crystal & space group & case & theory & remark & result \\
\hline
IrGe & No. 216 & - & r2SCAN & - & near-Fermi-level density of states (DOS, window half-width ≈ 0.2 eV) 0.393 states/eV per atom; mean carrier speed at the Fermi energy 8.319 10⁵ m/s; modulus of rigidity (Hill average) 14.26 GPa; aggregate Young's modulus Y (VRH) 41.35 GPa; total energy with respect to the Pnma structure 485.3 meV/atom; Poisson's ratio (Voigt–Reuss–Hill average) 0.450 \\
MnRuIrMgC & No. 47 & - & LDA & not the ground state & near-Fermi-level density of states (DOS, window half-width ≈ 0.2 eV) 0.673 states/eV per atom; spin polarisation of the electronic states near the Fermi level -31.08 %; largest atomic spin magnetic moment 1.874 μ_B \\
Ti$_{7}$Te & No. 225 & at 6 GPa & PBEsol & - & near-Fermi-level density of states (DOS, window half-width ≈ 0.2 eV) 1.263 states/eV per atom \\
Ru$_{5}$NbSi$_{4}$ & No. 123 & - & HSE06 & - & near-Fermi-level density of states (DOS, window half-width ≈ 0.2 eV) 0.288 states/eV per atom \\
Nb3SeS & Cmcm & - & WC & doubtful & near-Fermi-level density of states (DOS, window half-width ≈ 0.2 eV) 0.492 states/eV per atom \\
CuPdCoFe$_{3}$ & No. 156 & - & r2SCAN & - & near-Fermi-level density of states (DOS, window half-width ≈ 0.2 eV) 0.725 states/eV per atom; spin polarisation of the electronic states near the Fermi level -63.49 %; largest atomic spin magnetic moment 3.025 μ_B; μ$_{orb}$ of the most magnetic element 0.054 μ_B \\
ZnCu$_{2}$Ag$_{6}$ & No. 69 & - & PBEsol & - & near-Fermi-level density of states (DOS, window half-width ≈ 0.2 eV) 0.285 states/eV per atom \\
Cr$_{2}$V$_{5}$Hf & No. 139 & - & r2SCAN & - & near-Fermi-level density of states (DOS, window half-width ≈ 0.2 eV) 1.550 states/eV per atom; modulus of rigidity (Hill average) 29.79 GPa; aggregate Young's modulus Y (VRH) 84.83 GPa; elastic stiffness constant C$_{11}$ 270.2 GPa; elastic stiffness constant C$_{12}$ 146.3 GPa; elastic stiffness constant C$_{13}$ 142.5 GPa \\
ordered Ta$_{0.5}$Nb$_{0.5}$As & No. 156 & - & PBEsol & - & near-Fermi-level density of states (DOS, window half-width ≈ 0.2 eV) 1.179 states/eV per atom \\
Zr2CoNi & Amm2 & -3% uniaxial strain along [001] & PBEsol & - & near-Fermi-level density of states (DOS, window half-width ≈ 0.2 eV) 0.791 states/eV per atom; mean carrier speed at the Fermi energy 3.222 10⁵ m/s; strain energy per atom 2.996 meV/atom; stress along the uniaxial loading direction (positive for tension) -2.197 GPa \\
Ca2TiRh3 & R-3m & - & LDA & - & near-Fermi-level density of states (DOS, window half-width ≈ 0.2 eV) 0.810 states/eV per atom \\
CuAgSe$_{6}$ & No. 12 & +2% biaxial strain in the (100) plane & rev-vdW-DF2 & - & near-Fermi-level density of states (DOS, window half-width ≈ 0.2 eV) 0.349 states/eV per atom; strain energy per atom 2.616 meV/atom; average in-plane stress (σ$_{xx}$ + σ$_{yy}$)/2 (tensile > 0) 0.863 GPa \\
Al$_{2}$CdZr & No. 123 & - & r2SCAN+rVV10 & - & near-Fermi-level density of states (DOS, window half-width ≈ 0.2 eV) 0.246 states/eV per atom; mean carrier speed at the Fermi energy 8.331 10⁵ m/s \\
In$_{3}$Rh$_{4}$Sc & No. 166 & - & HSE06 & - & near-Fermi-level density of states (DOS, window half-width ≈ 0.2 eV) 0.288 states/eV per atom; modulus of rigidity (Hill average) 73.61 GPa; aggregate Young's modulus Y (VRH) 192.9 GPa; elastic stiffness constant C$_{11}$ 276.3 GPa; elastic stiffness constant C$_{12}$ 123.0 GPa; elastic stiffness constant C$_{13}$ 106.3 GPa \\
CoZr$_{2}$Si$_{2}$ & No. 12 & - & r2SCAN & - & near-Fermi-level density of states (DOS, window half-width ≈ 0.2 eV) 0.669 states/eV per atom \\
MoNi$_{2}$S$_{2}$Se$_{4}$ & No. 156 & on the lattice of V2MoS2Se4 & r2SCAN & - & near-Fermi-level density of states (DOS, window half-width ≈ 0.2 eV) 0.435 states/eV per atom \\
CuNiCo$_{2}$ & No. 11 & - & PBEsol & - & near-Fermi-level density of states (DOS, window half-width ≈ 0.2 eV) 1.034 states/eV per atom; spin polarisation of the electronic states near the Fermi level -67.49 %; modulus of rigidity (Hill average) 98.52 GPa; aggregate Young's modulus Y (VRH) 256.7 GPa; largest atomic spin magnetic moment 1.654 μ_B; Poisson's ratio (Voigt–Reuss–Hill average) 0.303 \\
Ni$_{2}$CoFeB$_{4}$ & No. 6 & - & SCAN & - & near-Fermi-level density of states (DOS, window half-width ≈ 0.2 eV) 0.394 states/eV per atom \\
Y6Al2CN & P4/mmm & - & PBEsol & - & near-Fermi-level density of states (DOS, window half-width ≈ 0.2 eV) 0.313 states/eV per atom \\
Li$_{3}$Ti$_{5}$ & No. 123 & - & r2SCAN & - & near-Fermi-level density of states (DOS, window half-width ≈ 0.2 eV) 0.816 states/eV per atom; modulus of rigidity (Hill average) 11.86 GPa; aggregate Young's modulus Y (VRH) 32.83 GPa; elastic stiffness constant C$_{11}$ 102.0 GPa; elastic stiffness constant C$_{12}$ 29.44 GPa; elastic stiffness constant C$_{13}$ 26.53 GPa \\
PbFe & No. 191 & spins parallel & AM05 & - & near-Fermi-level density of states (DOS, window half-width ≈ 0.2 eV) 0.813 states/eV per atom; spin polarisation of the electronic states near the Fermi level -24.09 %; largest atomic spin magnetic moment 2.218 μ_B \\
LiCoN & Pmn21 & +4.5% biaxial strain in the (010) plane & TPSS & - & near-Fermi-level density of states (DOS, window half-width ≈ 0.2 eV) 0.593 states/eV per atom \\
monteponite (cadmium(II) oxide) & - & on the lattice of CaO & optPBE-vdW & - & near-Fermi-level density of states (DOS, window half-width ≈ 0.2 eV) 0.300 states/eV per atom; mean carrier speed at the Fermi energy 2.081 10⁵ m/s; modulus of rigidity (Hill average) 41.91 GPa; aggregate Young's modulus Y (VRH) 111.5 GPa; elastic stiffness constant C$_{11}$ 157.2 GPa; elastic stiffness constant C$_{12}$ 85.61 GPa \\
Ag3In & I4/mmm & +1.6% uniaxial strain along [001] & MS2 & - & near-Fermi-level density of states (DOS, window half-width ≈ 0.2 eV) 0.300 states/eV per atom; mean carrier speed at the Fermi energy 12.29 10⁵ m/s \\